DFT results

Crystal	Space group	Case	Functional	Result
NbMo3Co3	P-6m2	-0.75% uniaxial strain along [11-20]	HSEsol	average DOS within approximately ±0.2 eV of the Fermi level 0.595 states/eV per atom
Ba2Y2Ge2O	I4/mmm, no. 139	-	MACE-MPA-0+D3(BJ) (machine-learned potential)	lowest Γ-point phonon frequency excluding acoustic modes (imaginary reported as negative) 67.49 cm^-1
Ca2ScAg4Ge3	P-4m2, no. 115	-	DFT-PBEsol	volume per atom 21 A^3/atom
Cd2SeTe	P4/nmm	-	WC	average DOS within approximately ±0.2 eV of the Fermi level 0.355 states/eV per atom